[r²SCAN+rVV10] AlSiTe (R-3m): density = 3.73 g/cm³, energy above competing phases = 0 meV/atom, cohesive energy = 3.98 eV/atom